DFT results

Compound & Case & Method & Remark & Result \\
\hline
aqueous-phase ligand exchange equilibrium [Ga(NH2OH)(H2O)5]³⁺ + NH2OH ⇄ [Ga(NH2OH)2(H2O)4]³⁺ + H2O & ligand, in any protonation state: hydroxylamine & r2SCAN-D4/SMD//B3LYP-D4 with no outer waters & the same calculation in ωB97M-V/SMD missed its lab check; the method's mean absolute error on like measurements is 8.8 log units & binding constant expressed as log10 K at 25 °C 5.8 \\
inner-sphere complex formation in water ([In(H2O)6]³⁺ + Cl⁻ ⇌ [InCl(H2O)5]²⁺ + H2O) & - & ωB97M-V/SMD//B3LYP-D4 with 12 explicit outer waters & this method missed its lab check; the method's mean absolute error on like measurements is 1.8 log units & binding constant expressed as log10 K at 25 °C 1.5; Δ_rG⦵(25 °C) -8.3 kJ/mol \\
[Hg(NH3)5]²⁺ + NH3 = [Hg(NH3)6]²⁺ (aqueous) & - & LC-ωPBE-D3(BJ)/SMD//B3LYP-D4 with no outer waters & the same calculation in ωB97M-V/SMD missed its lab check; the method's mean absolute error on like measurements is 8.8 log units & binding constant expressed as log10 K at 25 °C -2.9 \\
reaction of [Mg(H2O)6]²⁺ with C2H3O2⁻ in water to give [Mg(C2H3O2)(H2O)5]⁺ and H2O & ligand, in any protonation state: acetate & ωB97M-V/SMD//B3LYP-D4 with no outer waters & this method missed its lab check; the method's mean absolute error on like measurements is 8.1 log units & binding constant expressed as log10 K at 25 °C 6.2; Δ_rG⦵(25 °C) -35.3 kJ/mol \\
reaction of [Zn(H2O)6]²⁺ with C2H2N3⁻ in water to give [Zn(C2H2N3)(H2O)5]⁺ and H2O & ligand, in any protonation state: 1,2,4-triazole & PBE0-D3(BJ)/SMD//B3LYP-D4 with no outer waters & the same calculation in ωB97M-V/SMD missed its lab check; the method's mean absolute error on like measurements is 8.8 log units & binding constant expressed as log10 K at 25 °C 9.6 \\
reaction of [Cu(H2O)6]²⁺ with C4H4O5²⁻ in water to give [Cu(C4H4O5)(H2O)5] and H2O & ligand, in any protonation state: L-malate & r2SCAN-D4/SMD//B3LYP-D4 with 12 explicit outer waters & the same calculation in ωB97M-V/SMD missed its lab check; the method's mean absolute error on like measurements is 1.9 log units & binding constant expressed as log10 K at 25 °C 9.2 \\
[Sr(H2O)9]²⁺ + H3SiO4⁻ = [Sr(H3SiO4)(H2O)6]⁺ + 3 H2O (aqueous) & ligand, in any protonation state: silicate & ωB97M-V/C-PCM//B3LYP-D4 with no outer waters & the same calculation in ωB97M-V/SMD missed its lab check & binding constant expressed as log10 K at 25 °C 7.7 \\
[Fe(H2O)6]³⁺(aq) + NO3⁻(aq) ⇌ [Fe(NO3)(H2O)5]²⁺(aq) + H2O & ligand, in any protonation state: nitrate & r2SCAN-D4/SMD//B3LYP-D4 with no outer waters & the same calculation in ωB97M-V/SMD missed its lab check; the method's mean absolute error on like measurements is 8.8 log units & binding constant expressed as log10 K at 25 °C 7.4 \\
the aqueous equilibrium [Ga(NH3)4(H2O)2]³⁺ + NH3 ⇌ [Ga(NH3)5(H2O)]³⁺ + H2O & - & PBE0-D3(BJ)/SMD//B3LYP-D4 with 12 explicit outer waters & the same calculation in ωB97M-V/SMD missed its lab check; the method's mean absolute error on like measurements is 2.2 log units & binding constant expressed as log10 K at 25 °C 3.9 \\
[Zn(NH3)4]²⁺ + NH3 = [Zn(NH3)5]²⁺ (aqueous) & - & ωB97M-V/SMD//B3LYP-D4 with 12 explicit outer waters & this method missed its lab check; the method's mean absolute error on like measurements is 1.8 log units & binding constant expressed as log10 K at 25 °C 1.2; Δ_rG⦵(25 °C) -7.1 kJ/mol \\
displacement of one H2O from [Ni(HO2)2(H2O)4] by HO2⁻ to yield [Ni(HO2)3(H2O)3]⁻ in water & ligand, in any protonation state: peroxide & PBE0-D3(BJ)/SMD//B3LYP-D4 with 12 explicit outer waters & the same calculation in ωB97M-V/SMD missed its lab check; the method's mean absolute error on like measurements is 2.2 log units & binding constant expressed as log10 K at 25 °C 1.5 \\
reaction of [Ru(H2O)6]²⁺ with NO3⁻ in water to give [Ru(NO3)(H2O)5]⁺ and H2O & ligand, in any protonation state: nitrate & PBE0-D3(BJ)/SMD//B3LYP-D4 with no outer waters & the same calculation in ωB97M-V/SMD missed its lab check; the method's mean absolute error on like measurements is 8.8 log units & binding constant expressed as log10 K at 25 °C 4.9 \\
binding of F⁻ to [LaF3(H2O)5] in water to give [LaF4(H2O)3]⁻ and 2 H2O & - & PBE0-D3(BJ)/SMD//B3LYP-D4 with 12 explicit outer waters & the same calculation in ωB97M-V/SMD missed its lab check; the method's mean absolute error on like measurements is 2.2 log units & binding constant expressed as log10 K at 25 °C -1.0 \\
aqueous-phase ligand exchange equilibrium [In(H2O)6]³⁺ + CH5N ⇄ [In(CH5N)(H2O)5]³⁺ + H2O & ligand, in any protonation state: methylamine & r2SCAN-D4/SMD//B3LYP-D4 with 12 explicit outer waters & the same calculation in ωB97M-V/SMD missed its lab check; the method's mean absolute error on like measurements is 1.9 log units & binding constant expressed as log10 K at 25 °C 5.5 \\
the aqueous equilibrium [Ru(H2O)6]³⁺ + C2H3N ⇌ [Ru(C2H3N)(H2O)5]³⁺ + H2O & ligand, in any protonation state: acetonitrile & r2SCAN-D4/SMD//B3LYP-D4 with 12 explicit outer waters & the same calculation in ωB97M-V/SMD missed its lab check; the method's mean absolute error on like measurements is 1.9 log units & binding constant expressed as log10 K at 25 °C 9.2 \\
the aqueous equilibrium [Mn(H2O)6]²⁺ + C2H3N3 ⇌ [Mn(C2H3N3)(H2O)5]²⁺ + H2O & ligand, in any protonation state: 1,2,4-triazole & ωB97M-V/SMD//B3LYP-D4 with no outer waters & this method missed its lab check; the method's mean absolute error on like measurements is 8.1 log units & binding constant expressed as log10 K at 25 °C -0.2; Δ_rG⦵(25 °C) 1.2 kJ/mol \\
formation of [Zn(C3H2O4)2(H2O)]²⁻ from [Zn(C3H2O4)(H2O)4] and C3H2O4²⁻ with release of 3 H2O in aqueous solution & ligand, in any protonation state: malonate & r2SCAN-D4/SMD//B3LYP-D4 with no outer waters & the same calculation in ωB97M-V/SMD missed its lab check; the method's mean absolute error on like measurements is 8.8 log units & binding constant expressed as log10 K at 25 °C 10.7 \\
the aqueous equilibrium [Cd(H2O)7]²⁺ + C6H4O2²⁻ ⇌ [Cd(C6H4O2)(H2O)3] + 4 H2O & ligand, in any protonation state: catecholate & LC-ωPBE-D3(BJ)/SMD//B3LYP-D4 with no outer waters & the same calculation in ωB97M-V/SMD missed its lab check; the method's mean absolute error on like measurements is 8.8 log units & binding constant expressed as log10 K at 25 °C 24.4 \\
complexation equilibrium [RhCl(H2O)5]²⁺ + Cl⁻ ⇌ [RhCl2(H2O)4]⁺ + H2O in water & - & ωB97M-V/SMD//B3LYP-D4 with no outer waters & this method missed its lab check; the method's mean absolute error on like measurements is 8.1 log units & binding constant expressed as log10 K at 25 °C 13.4; Δ_rG⦵(25 °C) -76.7 kJ/mol \\
aqueous equilibrium [HfF4(H2O)2] + F⁻ ⇌ [HfF5(H2O)2]⁻ & - & r2SCAN-D4/SMD//B3LYP-D4 with no outer waters & the same calculation in ωB97M-V/SMD missed its lab check; the method's mean absolute error on like measurements is 8.8 log units & binding constant expressed as log10 K at 25 °C 16.4 \\
[Au(H2O)4]³⁺(aq) + C2H4NO2⁻(aq) ⇌ [Au(C2H5NO2)(OH)(H2O)2]²⁺(aq) + H2O & ligand, in any protonation state: glycinate & ωB97M-V/SMD//B3LYP-D4 with 12 explicit outer waters & this method missed its lab check; the method's mean absolute error on like measurements is 1.8 log units; a structure keeps a stray imaginary mode & binding constant expressed as log10 K at 25 °C 19.4; Δ_rG⦵(25 °C) -110.5 kJ/mol \\
the aqueous equilibrium [Ru(H2O)6]³⁺ + C7H5N2⁻ ⇌ [Ru(C7H6N2)(OH)(H2O)4]²⁺ + H2O & ligand, in any protonation state: benzimidazole & ωB97M-V/SMD//B3LYP-D4 with 12 explicit outer waters & this method missed its lab check; the method's mean absolute error on like measurements is 1.8 log units & binding constant expressed as log10 K at 25 °C 22.2; Δ_rG⦵(25 °C) -126.5 kJ/mol \\
the aqueous equilibrium [Al(H2O)6]³⁺ + H2NSO3⁻ ⇌ [Al(H2NSO3)(H2O)5]²⁺ + H2O & ligand, in any protonation state: sulfamate & PBE0-D3(BJ)/SMD//B3LYP-D4 with 12 explicit outer waters & the same calculation in ωB97M-V/SMD missed its lab check; the method's mean absolute error on like measurements is 2.2 log units & binding constant expressed as log10 K at 25 °C -0.4 \\
the aqueous equilibrium [Cu(H2O)6]²⁺ + SO3²⁻ ⇌ [Cu(SO3)(H2O)3] + 3 H2O & ligand, in any protonation state: sulfite & r2SCAN-D4/SMD//B3LYP-D4 with 12 explicit outer waters & the same calculation in ωB97M-V/SMD missed its lab check; the method's mean absolute error on like measurements is 1.9 log units & binding constant expressed as log10 K at 25 °C 8.2 \\